First-principles data

formula & system & theory & remark & thermochemical threshold Eth(0 K) [eV] \\
\hline
GeS⁺ formation from gas-phase GeS2 (e⁻ + GeS2 → GeS⁺ + S + 2e⁻) & - & r2SCAN-D4//ωB97X-D3(BJ) & not checked against measurements & 12.88 \\
gas-phase dissociative ionization e⁻ + InMe(hfac) → In(hfac)⁺ + CH3 + 2 e⁻ & hfac: hexafluoroacetylacetonato & B2GP-PLYP-D3(BJ)//ωB97X-D3(BJ) & not checked against measurements & 9.56 \\
the gas-phase dissociative ionization e⁻ + Ru(allyl)I → Ru(allyl) + I⁺ + 2 e⁻ & - & PBE0-D3(BJ)//ωB97X-D3(BJ) & not checked against measurements; includes a large, rough spin-orbit shift & 13.47 \\
gas-phase dissociative electron attachment e⁻ + AcOMe → CH3OCO⁻ + CH3 & parent molecule: methyl acetate & CCSD(T)//ωB97X-D3(BJ) & not checked against measurements & 2.66 \\
fragmentation of an isolated Mo(C6H6)(CO) molecule into Mo(CO)⁻ and C6H6 upon electron attachment & - & ωB97M-V//ωB97X-D3(BJ) & not checked against measurements; the double hybrid and the other functionals disagree; a ground state's spin is unsure; spin-contaminated & 1.82 \\
electron-impact fragmentation of WO(NH2) gas into the positive ion WO⁺ and the negative ion NH2⁻ & - & B2GP-PLYP-D3(BJ)//ωB97X-D3(BJ) & not checked against measurements & 11.11 \\
reaction CF2(g) + e⁻ → CF(g) + F⁻(g) & - & PBE0-D3(BJ)//ωB97X-D3(BJ) & not checked against measurements & 2.02 \\
the gas-phase dissociative ionization e⁻ + YH2(NH2) → YH(NH2) + H⁺ + 2 e⁻ & - & r2SCAN-D4//ωB97X-D3(BJ) & not checked against measurements & 16.58 \\
gas-phase ion-pair formation e⁻ + GaMeI → GaMe⁺ + I⁻ + e⁻ & - & PBE0-D3(BJ)//ωB97X-D3(BJ) & not checked against measurements & 6.62 \\
reaction SeOBr(g) + e⁻ → SeO(g) + Br⁻(g) & - & PBE0-D3(BJ)//ωB97X-D3(BJ) & not checked against measurements & -1.35 \\
gas-phase dissociative electron attachment e⁻ + BMe(NMe2) → BMe + NMe2⁻ & - & ωB97M-V//ωB97X-D3(BJ) & not checked against measurements & 3.55 \\
dissociative electron capture by gaseous SnF2(OH) to give SnF(OH)⁻ and atomic fluorine & - & ωB97M-V//ωB97X-D3(BJ) & not checked against measurements & 1.93 \\
gas-phase ion-pair formation e⁻ + CuCl(CNMe) → CuCl⁻ + CNMe⁺ + e⁻ & CNMe: methyl isocyanide & CCSD(T)//ωB97X-D3(BJ) & not checked against measurements & 12.37 \\
gas-phase dissociative electron attachment e⁻ + SiHMeCl2 → SiHMeCl + Cl⁻ & - & B2GP-PLYP-D3(BJ)//ωB97X-D3(BJ) & not checked against measurements & 1.27 \\
reaction IrS3(g) + e⁻ → IrS2(g) + S⁻(g) & - & ωB97M-V//ωB97X-D3(BJ) & not checked against measurements; spin-contaminated & 1.50 \\
gas-phase ion-pair formation e⁻ + TaCl2(NMe2) → TaCl2⁻ + NMe2⁺ + e⁻ & - & PBE0-D3(BJ)//ωB97X-D3(BJ) & not checked against measurements; a ground state's spin is unsure; the ion is taken intact, though it has a lower isomer & 11.22 \\
gas-phase dissociative electron attachment e⁻ + PCl2(NHMe) → PCl(NHMe) + Cl⁻ & - & ωB97M-V//ωB97X-D3(BJ) & not checked against measurements & -0.01 \\
dissociative (e,2e) ionization of gas-phase RhH(CO)4 to CO⁺ and neutral RhH(CO)3 & - & B2GP-PLYP-D3(BJ)//ωB97X-D3(BJ) & not checked against measurements & 14.97 \\
dissociative electron capture by gaseous SiHClBr2 to give SiClBr2⁻ and atomic hydrogen & - & ωB97M-V//ωB97X-D3(BJ) & not checked against measurements & 0.66 \\
the gas-phase dissociative ionization e⁻ + TaHCl2 → TaHCl⁺ + Cl + 2 e⁻ & - & B2GP-PLYP-D3(BJ)//ωB97X-D3(BJ) & not checked against measurements & 12.73 \\
PBr3⁺ formation from gas-phase POBr3 (e⁻ + POBr3 → PBr3⁺ + O + 2e⁻) & - & B2GP-PLYP-D3(BJ)//ωB97X-D3(BJ) & not checked against measurements & 14.31 \\
BCl2(PH3)⁺ formation from gas-phase BCl3(PH3) (e⁻ + BCl3(PH3) → BCl2(PH3)⁺ + Cl + 2e⁻) & - & B2GP-PLYP-D3(BJ)//ωB97X-D3(BJ) & not checked against measurements & 10.48 \\
TiI2⁺ formation from gas-phase TiI3 (e⁻ + TiI3 → TiI2⁺ + I + 2e⁻) & - & PBE0-D3(BJ)//ωB97X-D3(BJ) & not checked against measurements; includes a large, rough spin-orbit shift & 10.73 \\
reaction WCl2(OH)(g) + e⁻ → WCl(OH)(g) + Cl⁻(g) & - & B2GP-PLYP-D3(BJ)//ωB97X-D3(BJ) & not checked against measurements; a ground state's spin is unsure & 0.72 \\
AsOF⁺ formation from gas-phase AsOF2 (e⁻ + AsOF2 → AsOF⁺ + F + 2e⁻) & - & r2SCAN-D4//ωB97X-D3(BJ) & not checked against measurements & 13.90 \\
ionizing collision of an electron with a free RuO molecule yielding Ru + O⁺ + 2e & - & B2GP-PLYP-D3(BJ)//ωB97X-D3(BJ) & not checked against measurements; an atom's spin-orbit lowering may be too small & 18.60 \\
dissociative attachment (e + C(OH) → OH⁻ + C, gas phase) & - & r2SCAN-D4//ωB97X-D3(BJ) & not checked against measurements & 3.95 \\
gas-phase dissociative electron attachment e⁻ + Cu(OMe) → Cu⁻ + OCH3 & - & ωB97M-V//ωB97X-D3(BJ) & not checked against measurements & 1.37 \\
dissociative attachment of a free electron to an isolated AuBr molecule to form Au⁻ and Br & - & PBE0-D3(BJ)//ωB97X-D3(BJ) & not checked against measurements; includes a large, rough spin-orbit shift & 0.55 \\
Ti(SiCl3)Cl2⁺ formation from gas-phase Ti(SiCl3)Cl3 (e⁻ + Ti(SiCl3)Cl3 → Ti(SiCl3)Cl2⁺ + Cl + 2e⁻) & - & B2GP-PLYP-D3(BJ)//ωB97X-D3(BJ) & not checked against measurements; a ground state's spin is unsure & 11.60 \\
gas-phase dissociative electron attachment e⁻ + CoCp(CO)2 → Co(CO)2 + Cp⁻ & - & PBE0-D3(BJ)//ωB97X-D3(BJ) & not checked against measurements & 1.65 \\
dissociative attachment of a free electron to an isolated IrF molecule to form Ir⁻ and F & - & CCSD(T)//ωB97X-D3(BJ) & not checked against measurements; includes a large, rough spin-orbit shift & 2.37 \\